Pt(111) with an adlayer of P atoms, 1.29 nm² surface supercell / rev-vdW-DF2 (remark: the surface itself rearranges) / adlayer formation energy per adsorbate at 9.3/nm², with gaseous PH3 and H2 as reference states -1.38 eV / adlayer formation energy per adsorbate at 11.7/nm², with gaseous PH3 and H2 as reference states -1.12 eV
gas-phase reaction VCp2 + H2O → VCp(OH) + CpH / transition-state theory on r2SCAN-D4//PBE0-D3(BJ) (remark: not checked against measurements; the saddle lies below the separated products; the barrier from the reactants' complex may be much higher) / log10(k_obs/s⁻¹) under pseudo-first-order conditions, 100 Pa co-reactant, 200 °C -6.0 / log10(k_obs/s⁻¹) under pseudo-first-order conditions, 100 Pa co-reactant, 300 °C -4.3 / log10(k_obs/s⁻¹) under pseudo-first-order conditions, 100 Pa co-reactant, 400 °C -3.0
N_O defect in amorphous InGaZnO4, where the host O had bonds of 1.89, 2.07, 2.13 and 2.15 Å to Ga, Zn, In and Zn, respectively / DD-PBE0 (remark: a learned potential made the glass; not checked against measurements, and a related check on crystals missed; a single hole may be bound too weakly; one site in one model) / effective two-electron correlation energy (U_eff) 0.06 eV
In-Ga-Zn oxide (amorphous, 1:2:1 metal atomic ratio), Zn atom (bonded to 4 O; 2.58 Å from the defect) at interstitial H (charge -1; as a hydroxyl; nearest metals Zn at 2.4 Å, Ga at 2.5 Å, Zn at 2.6 Å, Ga at 2.7 Å and Zn at 2.7 Å) / LAK on r2SCAN geometries (remark: such values missed their lab check; a learned potential made the glass; it may ionize in a larger cell; metals trap two of the electrons, and in HSE06 such forms are almost never as stable as charge +1; the sign means little, as η is near 1) / ⁶⁷Zn quadrupole coupling constant (C_Q) -22.3 MHz
porous low-k organosilicate glass (SiCOH) with two methyl groups per three Si atoms (simulated as Si27C18O45H54), reaction Si-CH3 + NH3 → Si-NH2 + CH4 of one molecule with one Si-CH3 bond, at one 1.84 Å bond picked for a low transition state and for a low product, with the attacked Si bonded to 3 O and 1 C, and the leaving C to 3 H and 1 Si at angles of 111°, 111° and 111° to the bond / r2SCAN+rVV10 (remark: not checked against measurements; the glass is a bond-switching model) / encounter complex energy relative to the infinitely separated molecule and glass -0.39 eV
unsupported (101) thin film of I41/amd anatase TiO2 with a thickness of 4 metal-atom layers, -2% in-plane biaxial strain, unpassivated / HSE06 on r2SCAN+rVV10 geometries (remark: not checked against measurements; these methods wrongly put other TiO2 phases below rutile) / energy relative to the bulk rutile (P42/mnm) phase without strain 97.1 meV per cation / energy of the equally strained crystal that it was cut from relative to the bulk rutile (P42/mnm) phase without strain -68.2 meV per cation
Cl⁻ formation from gaseous Ti(SiCl3)Cl3 by electron-induced ion-pair dissociation, leaving Ti(SiCl3)Cl2⁺ / r2SCAN-D4//ωB97X-D3(BJ) (remark: not checked against measurements; a ground state's spin is unsure) / thermochemical threshold at 0 K 8.08 eV
silicon oxycarbide (amorphous, 9 at% C, 0 at% H, model formula Si42C10O64), one HCl molecule, at rest in the lowest-energy site of one cell, centered 3.16 Å from the nearest atom of the pristine glass, shortest contact H–O 1.96 Å / r2SCAN+rVV10 (remark: the glass is a bond-switching model; for the intact gas, which may also react with the glass) / highest harmonic vibrational wavenumber of the guest in the rigid glass 2750 cm⁻¹ / 2nd highest harmonic frequency of the guest (host atoms fixed) 440 cm⁻¹ / 3rd highest harmonic normal-mode frequency of the gas species with the glass network fixed 360 cm⁻¹ / 4th highest harmonic eigenfrequency of the guest with the glass immobilised 100 cm⁻¹ / 5th highest harmonic eigenfrequency of the guest with the glass immobilised 60 cm⁻¹ / 6th highest harmonic eigenfrequency of the guest with the glass immobilised 40 cm⁻¹
perovskite SrHfO3 with 2 Ga for Hf and 1 O vacancy in 8 formula units, lowest arrangement found, stress-free, space group Amm2, pseudocubic axes a ≤ b ≤ c / PBEsol (remark: not checked against measurements; its symmetry isn't settled) / unit-cell dimension a 4.023 Å / b-axis length 4.023 Å / lattice parameter c 4.036 Å / V/Z 65.32 Å^3 / average cation–anion–cation bond angle between linked octahedra 159.8 ° / max(abs(α − 90°), abs(β − 90°), abs(γ − 90°)) 0.1 °
inward diffusion of H at the ferromagnetic Ni(111) surface, 2.1 × 10¹⁴ H atoms/cm², from the preferred adsorption site to the preferred site up to 2.15 Å below the surface / rev-vdW-DF2 / overall activation barrier E_a (not ZPE-corrected) 0.79 eV / barrier zero-point correction ΔZPE 0.02 eV / ν_0(300 °C) 9.1e+12 s⁻¹
Ru(0001), with a quarter layer of O in hcp hollows (2×2), C atom (bonded to 2 H and C, and to Ru of the surface; one of 2 alike) of intact adsorbed C2H4, coverage 0.99 per nm² / RPBE ΔSCF on r2SCAN+rVV10 geometries (remark: not checked against measurements) / vacuum-referenced C 1s binding-energy shift (work function of the adsorbate-free surface added) vs. gas-phase C2H4 (C bonded to 2 H and C) -2.25 eV
gallium nitride (P63mc, No. 186), sulfur on the nitrogen sublattice at a threading screw dislocation with b = [0001], screw dislocation, b = [0001], line parallel to b, lowest-energy core configuration found, 1 defect per 10.4 Å of dislocation length / r2SCAN (remark: not checked against measurements) / charge transition level ε(+1/-1) at the dislocation core, relative to the bulk VBM 2.20 eV
(110) surface of tetragonal (P42/nmc) Hf0.5Zr0.5O2, indexed on the primitive cell, with water at a chemical potential of -1.5 eV from a free molecule's energy at 0 K, lowest termination found / r2SCAN+rVV10 (remark: this method missed its lab check) / surface energy 1.59 J/m²
In-Ga-Zn oxide (amorphous, 1:4:1 metal atomic ratio), O atom (bonded to 3 Ga; 2.96 Å from the defect) at an O vacancy (charge 0; the missing O was bonded to 1 In and 2 Ga; nearest metals Ga at 1.3 Å, Ga at 1.6 Å, In at 2.2 Å, In at 3.4 Å and Ga at 3.4 Å) / r2SCAN (remark: not checked against measurements; a learned potential made the glass; with the core hole its sign may differ) / O 1s XPS binding energy shift (initial-state approximation) referenced to the mean of all O sites in the defect-free film 0.14 eV / O 1s binding energy shift in the initial-state approximation, relative to the same atom without the defect 0.03 eV
single interstitial V atom in a-SiO2, Fermi level at the middle of the band gap / r2SCAN+rVV10 on r2SCAN geometries (remark: not checked against measurements; a learned potential made the glass) / charge state with the lowest formation energy 1 e
the gas-phase dissociative ionization e⁻ + RuCpH(CO) → RuH(CO)⁺ + Cp + 2 e⁻ / PBE0-D3(BJ)//ωB97X-D3(BJ) (remark: not checked against measurements) / thermochemical threshold at 0 K 11.67 eV
bixbyite indium oxide (Ia-3, No. 206), point defect Fe(In), minimum-energy configuration at every charge state / r2SCAN (remark: its two charges lie on unlike sites or axes; not checked against measurements) / trap level E_t − E_v (2+/+) 0.35 eV / pressure coefficient of the energy separation from the VBM up to the (+2/+1) level 9 meV/GPa / d[E_C − ε(+2/+1)]/dP 25 meV/GPa
the gas-phase reaction [In(CF3)3]2 → 2 In(CF3)3 / PBE0-D3(BJ) (remark: the dimer is a loose pair) / dissociation enthalpy ΔH at 298 K 62.3 kJ/mol / reaction entropy at 298 K and 1 bar 240 J/(mol K)
gaseous WF3Cl, name: chlorotrifluorotungsten / ωB97X-D3(BJ) (remark: a ground state's spin is unsure) / zero-point energy E_ZP 0.211 eV / lowest harmonic vibrational frequency 98 cm⁻¹ / highest harmonic frequency ω_max 726 cm⁻¹
gaseous NbI5, name: niobium pentaiodide / ωB97X-D3(BJ) / shortest distance from the central niobium atom to a ligand iodine atom 2.599 Å / maximum centre-to-ligand Nb–I distance 2.641 Å / min ∠I-Nb-I 90 ° / max. bond angle I-Nb-I 180 °
gaseous Ti(vinyl)(OMe)3, name: trimethoxo(vinyl)titanium / r2SCAN-D4//ωB97X-D3(BJ) (remark: not checked against measurements) / VIE 8.73 eV / adiabatic ionisation energy 7.80 eV / EA (adiabatic) 0.36 eV / anion VDE 0.98 eV
wurtzite beryllium oxide, vacant O lattice site, charge state q = 0 / HSE06 (remark: a lower structure may have been missed; this charge state may not be the stable one) / vacancy–Be distance (4 nearest Be atoms) 1.60 Å
HfCl4 on hydroxylated h-La2O3(0001) (10.0 OH/nm²), associative (non-dissociative) adsorption at 0.83 nm⁻² / rev-vdW-DF2//r2SCAN+rVV10 (remark: not checked against measurements; one of several forms of this termination; the surface is metastable, as it has a lower form; a bond of the surface opens) / binding energy to the surface (negative if bound) -3.45 eV
the gas-phase dissociative ionization e⁻ + WCl5(C2H4) → WCl4(C2H4)⁺ + Cl + 2 e⁻ / r2SCAN-D4//ωB97X-D3(BJ) (remark: not checked against measurements) / thermochemical threshold at 0 K 10.54 eV
HfO2:Sn (Pca2₁, Sn on 12.5% of cation sites), no applied stress, Hf28Sn4O64 quasirandom supercell (one configuration), homogeneous reversal via polar-spacer layer interchange / r2SCAN+rVV10 (remark: this method missed its lab check; real films switch at far lower fields) / intrinsic coercive field from max. dE/dP along the path, forward switching 13.2 MV/cm / intrinsic switching field from the maximum slope of the energy path, backward 13.5 MV/cm
amorphous In-Zn oxide (In:Zn = 1:3), O atom (of a hydroxyl; neighbours Zn at 2.08 Å (which has 4 O), Zn at 2.09 Å (4 O), In at 2.32 Å (5 O); H at 0.974 Å; 0.97 Å from the defect) at an O vacancy holding two H (charge +2; as one H on metal and a hydroxyl; the missing O was bonded to 3 In and 1 Zn; nearest metals Zn at 2.1 Å, In at 2.1 Å, In at 2.2 Å, In at 2.7 Å and Zn at 2.8 Å) / HSE06 on r2SCAN geometries (remark: such values missed their lab check; a learned potential made the glass) / ¹⁷O QCC (C_Q) -5.84 MHz / asymmetry η_Q of the quadrupole coupling tensor 0.37
gaseous antimony tribromide (SbBr3), Sb atom (bonded to 3 Br), gas phase, single molecule / RPBE ΔSCF on r2SCAN+rVV10 geometries (remark: its lab check passed, but lacked some of these elements) / Sb 3d5/2 XPS peak shift in binding energy, referenced to Sb with 3 bonded H neighbours in SbH3 vapour 1.52 eV
amorphous MoO3 slab with a surface OH density of 4.1 per nm², modeling the native oxide on molybdenum, MoO2Cl2 adsorbed on a full inhibitor layer of 3-hexyne (bound by hexyne + H* → C6H11*; 2.7 per nm²), 1.46 nm² surface unit cell / r2SCAN+rVV10 (remark: one patch of a glass that a learned potential made) / minimum interatomic distance between Mo of the adsorbed molecule and O of the substrate surface 2.18 Å / vertical distance of the precursor's Mo above the undisturbed layer's highest heavy atom -0.7 Å / Bader net charge of the adsorbate -0.12 e
an isolated pair of neutral Sc and Xe atoms, lowest electronic state found, positive if the Xe end is positive / scalar-relativistic r2SCAN / electric dipole moment at an internuclear distance of 1.2 Å 1.49 D / electric dipole moment at an internuclear distance of 1.3 Å -0.08 D / electric dipole moment at an internuclear distance of 1.4 Å -1.24 D / electric dipole moment at an internuclear distance of 1.5 Å -1.40 D / electric dipole moment at an internuclear distance of 1.6 Å -0.92 D / electric dipole moment at an internuclear distance of 1.8 Å 0.32 D
Hf-substituted In2O3 (Ia-3, 3.12% of In atoms replaced, dopant density 9.5×10²⁰ cm⁻³), periodically repeated neutral dopants, site with 6 O neighbors and point symmetry 2, r2SCAN lattice constants of the pristine host, no SOC / HSE06 on r2SCAN geometries (remark: not checked against measurements; another form is close in energy, and other methods may prefer it) / free electrons per dopant 1
initially bare, fully dehydroxylated (siloxane-bridged) α-quartz SiO2(0001) after loss of 1.4 O/nm² and uptake of 2 Cl per O lost, surface unit cell of 1.44 nm² / r2SCAN+rVV10 (remark: a rebuilt layer, which a real surface needn't reach) / back bonds broken per computational cell 1
zinc selenide (F-43m, No. 216), coherent twin boundary with (111) as the twin plane, rotation-type twin, biaxially compressed by 2% in the fault plane, boundary-to-boundary separation 36 Å / r2SCAN (remark: not checked against measurements; a shift away from the gap comes only from the repetition) / calculated bandgap narrowing -0.002 eV / valence band edge shift with respect to the perfect crystal 0.003 eV / conduction band minimum relative to that of the pristine bulk 0.005 eV